Computed values

We ran LAK with a full core hole on r2SCAN geometries on an O atom (neighbours Zn at 1.95 Å (which has 4 O), Zn at 2.01 Å (4 O), Zn at 2.01 Å (3 O), In at 2.08 Å (5 O); 2.77 Å from the defect) at an O vacancy (charge 0; the missing O was bonded to 1 In and 3 Zn; nearest metals Zn at 1.6 Å, Zn at 1.8 Å, In at 1.9 Å, Zn at 3.1 Å and Zn at 3.2 Å) in amorphous In-Zn oxide (In:Zn = 1:3) (1 eV broadening, energy scale calibrated to ZnO's measured peak) (remark: not checked against measurements; a learned potential made the glass; it may ionize in a larger cell) and found that its O K-edge absorption intensity at the top of peak 1 of 4 (as a cross section) is 0.86 Mb, its O K-edge XAS peak cross-section (peak 2 of 4) is 0.89 Mb, its O K-edge NEXAFS cross section at the 3rd of 4 maxima is 0.42 Mb and its photoabsorption cross-section σ at O K-edge peak 4 of 4 is 0.51 Mb. When an O atom (neighbours Zn at 1.86 Å (which has 3 O), In at 2.03 Å (4 O), In at 2.19 Å (6 O); 2.82 Å from the defect) at an O vacancy (charge +2; the missing O was bonded to 2 In and 1 Ga; nearest metals In at 2.4 Å, In at 2.5 Å, Ga at 2.9 Å, Ga at 3.0 Å and Zn at 3.1 Å) in low-density amorphous InGaZnO$_{4}$ (5.53 g/cm³) (broadened by 1 eV, energy scale aligned to the experimental peak of ZnO) is calculated with LAK with a full core hole on r2SCAN geometries (remark: not checked against measurements; a learned potential made the glass), the O K-edge absorption intensity at the top of peak 1 of 3 (as a cross section) is 0.40 Mb, the O K-edge XAS peak cross-section (peak 2 of 3) is 0.89 Mb and the O K-edge NEXAFS cross section at the 3rd of 3 maxima is 0.41 Mb. When an O atom (neighbours Zn at 1.80 Å (which has 3 O), In at 2.07 Å (6 O), In at 2.14 Å (6 O)) in amorphous InGaZnO_x (In/Ga/Zn molar ratio 4/2/3) (defect-free quenched configuration #1, spectral broadening 1 eV, measured ZnO peak used as the energy calibration standard) is calculated with r2SCAN with a full core hole (remark: not checked against measurements; a learned potential made the glass), the O K-edge absorption intensity at the top of peak 1 of 3 (as a cross section) is 1.26 Mb, the O K-edge XAS peak cross-section (peak 2 of 3) is 0.55 Mb and the O K-edge NEXAFS cross section at the 3rd of 3 maxima is 0.58 Mb. When an O atom (neighbours Ga at 1.86 Å (which has 4 O), Zn at 2.07 Å (4 O), Zn at 2.09 Å (4 O), In at 2.19 Å (5 O); 2.15 Å from the defect) at an O vacancy (charge 0; the missing O was bonded to 1 In, 1 Ga and 1 Zn; nearest metals In at 1.9 Å, Zn at 2.0 Å, Ga at 2.0 Å, Zn at 3.2 Å and Zn at 3.3 Å) in amorphous InGaZnO_x (In/Ga/Zn molar ratio 1/1/4) (broadened by 1 eV, energy scale aligned to the experimental peak of ZnO) is calculated with LAK with a full core hole on r2SCAN geometries (remark: not checked against measurements; a learned potential made the glass; it may ionize in a larger cell), the O K-edge absorption intensity at the top of peak 1 of 3 (as a cross section) is 1.05 Mb, the O K-edge XAS peak cross-section (peak 2 of 3) is 0.60 Mb and the O K-edge NEXAFS cross section at the 3rd of 3 maxima is 0.62 Mb. When an O atom (neighbours Zn at 1.85 Å (which has 3 O), Zn at 2.01 Å (4 O), Zn at 2.02 Å (4 O), In at 2.24 Å (6 O)) in amorphous In-Ga-Zn oxide (In:Ga:Zn = 1:1:2) (defect-free, quenched sample 1, 1 eV broadening, energy scale calibrated to ZnO's measured peak) is calculated with r2SCAN with a full core hole (remark: not checked against measurements; a learned potential made the glass), the O K-edge absorption intensity at the top of peak 1 of 3 (as a cross section) is 0.96 Mb, the O K-edge XAS peak cross-section (peak 2 of 3) is 0.75 Mb and the O K-edge NEXAFS cross section at the 3rd of 3 maxima is 0.71 Mb. We ran r2SCAN with half a core hole on an O atom (neighbours Zn at 1.94 Å (which has 4 O), In at 2.19 Å (6 O), In at 2.22 Å (6 O), In at 2.22 Å (6 O)) in amorphous In-Ga-Zn oxide (In:Ga:Zn = 5:1:3) (defect-free, quenched sample 3, 1 eV broadening, energy scale calibrated to ZnO's measured peak) (remark: not checked against measurements; a learned potential made the glass) and found that its O K-edge absorption intensity at the top of peak 1 of 3 (as a cross section) is 0.82 Mb, its O K-edge XAS peak cross-section (peak 2 of 3) is 0.93 Mb and its O K-edge NEXAFS cross section at the 3rd of 3 maxima is 0.93 Mb. We ran r2SCAN with a full core hole on an O atom (neighbours Ga at 1.84 Å (which has 5 O), In at 2.10 Å (5 O), In at 2.14 Å (6 O)) in amorphous In-Ga oxide (In:Ga = 1:1) (defect-free, quenched sample 2, 1 eV broadening, energy scale calibrated to ZnO's measured peak) (remark: not checked against measurements; a learned potential made the glass) and found that its O K-edge absorption intensity at the top of peak 1 of 3 (as a cross section) is 1.25 Mb, its O K-edge XAS peak cross-section (peak 2 of 3) is 0.85 Mb and its O K-edge NEXAFS cross section at the 3rd of 3 maxima is 0.31 Mb. When an O atom (neighbours Zn at 1.91 Å (which has 4 O), Zn at 2.02 Å (5 O), Zn at 2.06 Å (4 O), In at 2.23 Å (6 O)) in a-In-Zn-O (cation ratio In:Zn = 1:1) (defect-free quenched configuration #4, spectral broadening 1 eV, measured ZnO peak used as the energy calibration standard) is calculated with LAK with a full core hole on r2SCAN geometries (remark: not checked against measurements; a learned potential made the glass), the O K-edge absorption intensity at the top of peak 1 of 2 (as a cross section) is 1.04 Mb and the O K-edge XAS peak cross-section (peak 2 of 2) is 0.48 Mb. We ran r2SCAN with a full core hole on an O atom (neighbours Ga at 1.90 Å (which has 4 O), Zn at 2.03 Å (4 O), Zn at 2.05 Å (4 O), In at 2.32 Å (5 O)) in amorphous InGaZnO_x (In/Ga/Zn molar ratio 3/1/2) (defect-free quenched configuration #3, spectral broadening 1 eV, measured ZnO peak used as the energy calibration standard) (remark: not checked against measurements; a learned potential made the glass) and found that its O K-edge peak absorption cross section (single peak) is 1.21 Mb. We ran r2SCAN with half a core hole on an O atom (neighbours Ga at 1.88 Å (which has 4 O), Zn at 2.07 Å (4 O), In at 2.25 Å (6 O), In at 2.37 Å (5 O); 2.31 Å from the defect) at an O vacancy (charge +2; the missing O was bonded to 2 In and 1 Zn; nearest metals In at 2.1 Å, In at 2.4 Å, Zn at 2.7 Å, Ga at 3.1 Å and Zn at 3.4 Å) in amorphous In-Ga-Zn oxide (In:Ga:Zn = 2:1:2) (1 eV broadening, energy scale calibrated to ZnO's measured peak) (remark: not checked against measurements; a learned potential made the glass) and found that its O K-edge absorption intensity at the top of peak 1 of 2 (as a cross section) is 1.09 Mb and its O K-edge XAS peak cross-section (peak 2 of 2) is 1.34 Mb. We ran r2SCAN with half a core hole on an O atom (of a hydroxyl; neighbours Ga at 2.05 Å (which has 5 O), In at 2.28 Å (5 O), In at 2.34 Å (6 O); H at 0.991 Å; 0.99 Å from the defect) at interstitial H (charge +1; as a hydroxyl; nearest metals Ga at 2.4 Å, Zn at 2.6 Å, In at 2.6 Å, Ga at 2.7 Å and Zn at 2.9 Å) in amorphous InGaZnO_x (In/Ga/Zn molar ratio 1/3/2) (broadened by 1 eV, energy scale aligned to the experimental peak of ZnO) (remark: not checked against measurements; a learned potential made the glass) and found that its O K-edge absorption intensity at the top of peak 1 of 4 (as a cross section) is 0.84 Mb, its O K-edge XAS peak cross-section (peak 2 of 4) is 1.36 Mb, its O K-edge NEXAFS cross section at the 3rd of 4 maxima is 1.08 Mb and its photoabsorption cross-section σ at O K-edge peak 4 of 4 is 0.90 Mb. We ran LAK with a full core hole on r2SCAN geometries on an O atom (neighbours Ga at 1.85 Å (which has 4 O), Ga at 1.87 Å (5 O), Ga at 2.07 Å (5 O)) in amorphous InGaZnO_x (In/Ga/Zn molar ratio 2/2/1) (defect-free quenched configuration #3, spectral broadening 1 eV, measured ZnO peak used as the energy calibration standard) (remark: not checked against measurements; a learned potential made the glass) and found that its O K-edge absorption intensity at the top of peak 1 of 4 (as a cross section) is 1.31 Mb, its O K-edge XAS peak cross-section (peak 2 of 4) is 0.66 Mb, its O K-edge NEXAFS cross section at the 3rd of 4 maxima is 0.59 Mb and its photoabsorption cross-section σ at O K-edge peak 4 of 4 is 0.36 Mb. When an O atom (of a hydroxyl; neighbours Zn at 2.01 Å (which has 4 O), In at 2.29 Å (6 O), In at 2.40 Å (5 O); H at 0.993 Å; 0.99 Å from the defect) at interstitial H (charge +1; as a hydroxyl; nearest metals Zn at 2.3 Å, Zn at 2.3 Å, In at 2.6 Å, Ga at 2.8 Å and In at 3.0 Å) in amorphous InGaZnO_x (In/Ga/Zn molar ratio 2/1/1) (broadened by 1 eV, energy scale aligned to the experimental peak of ZnO) is calculated with LAK with a full core hole on r2SCAN geometries (remark: not checked against measurements; a learned potential made the glass), the O K-edge absorption intensity at the top of peak 1 of 2 (as a cross section) is 1.13 Mb and the O K-edge XAS peak cross-section (peak 2 of 2) is 1.23 Mb. We ran LAK with a full core hole on r2SCAN geometries on an O atom (of a hydroxyl; neighbours Ga at 2.03 Å (which has 5 O), Ga at 2.05 Å (5 O), Zn at 2.22 Å (5 O); H at 0.981 Å; 0.98 Å from the defect) at interstitial H (charge +1; as a hydroxyl; nearest metals Ga at 2.4 Å, Ga at 2.4 Å, Zn at 2.4 Å, Ga at 2.7 Å and Zn at 2.9 Å) in amorphous InGaZnO_x (In/Ga/Zn molar ratio 1/2/1) (broadened by 1 eV, energy scale aligned to the experimental peak of ZnO) (remark: not checked against measurements; a learned potential made the glass) and found that its O K-edge absorption intensity at the top of peak 1 of 3 (as a cross section) is 1.26 Mb, its O K-edge XAS peak cross-section (peak 2 of 3) is 0.88 Mb and its O K-edge NEXAFS cross section at the 3rd of 3 maxima is 0.97 Mb. We ran r2SCAN with half a core hole on an O atom (neighbours Zn at 1.95 Å (which has 4 O), Zn at 1.96 Å (4 O), Zn at 2.05 Å (4 O), In at 2.23 Å (6 O); 2.9 Å from the defect) at an O vacancy (charge +2; the missing O was bonded to 2 In and 2 Zn; nearest metals In at 2.0 Å, Zn at 2.3 Å, Zn at 2.3 Å, In at 3.0 Å and Zn at 3.4 Å) in amorphous InGaZnO_x (In/Ga/Zn molar ratio 3/1/1) (broadened by 1 eV, energy scale aligned to the experimental peak of ZnO) (remark: not checked against measurements; a learned potential made the glass; includes a lasting rearrangement of the glass) and found that its O K-edge absorption intensity at the top of peak 1 of 4 (as a cross section) is 1.49 Mb, its O K-edge XAS peak cross-section (peak 2 of 4) is 1.01 Mb, its O K-edge NEXAFS cross section at the 3rd of 4 maxima is 0.51 Mb and its photoabsorption cross-section σ at O K-edge peak 4 of 4 is 0.56 Mb. When an O atom (neighbours Ga at 1.92 Å (which has 5 O), In at 2.12 Å (5 O), In at 2.22 Å (5 O), In at 2.43 Å (6 O)) in amorphous In-Ga-Zn oxide (In:Ga:Zn = 10:1:1) (defect-free, quenched sample 2, 1 eV broadening, energy scale calibrated to ZnO's measured peak) is calculated with r2SCAN with a full core hole (remark: not checked against measurements; a learned potential made the glass), the O K-edge absorption intensity at the top of peak 1 of 2 (as a cross section) is 0.96 Mb and the O K-edge XAS peak cross-section (peak 2 of 2) is 0.79 Mb. We ran r2SCAN with a full core hole on an O atom (neighbours In at 2.05 Å (which has 6 O), In at 2.07 Å (5 O), In at 2.11 Å (6 O)) in amorphous In$_{2}$O$_{3}$ (defect-free quenched configuration #1, spectral broadening 1 eV, measured ZnO peak used as the energy calibration standard) (remark: not checked against measurements; a learned potential made the glass) and found that its O K-edge absorption intensity at the top of peak 1 of 2 (as a cross section) is 1.05 Mb and its O K-edge XAS peak cross-section (peak 2 of 2) is 0.89 Mb. We ran LAK with a full core hole on r2SCAN geometries on an O atom (neighbours Zn at 1.98 Å (which has 4 O), Zn at 2.01 Å (3 O), Zn at 2.03 Å (4 O), In at 2.09 Å (4 O)) in amorphous InGaZnO_x (In/Ga/Zn molar ratio 1/3/6) (defect-free quenched configuration #1, spectral broadening 1 eV, measured ZnO peak used as the energy calibration standard) (remark: not checked against measurements; a learned potential made the glass) and found that its O K-edge absorption intensity at the top of peak 1 of 4 (as a cross section) is 0.88 Mb, its O K-edge XAS peak cross-section (peak 2 of 4) is 1.14 Mb, its O K-edge NEXAFS cross section at the 3rd of 4 maxima is 0.37 Mb and its photoabsorption cross-section σ at O K-edge peak 4 of 4 is 0.34 Mb.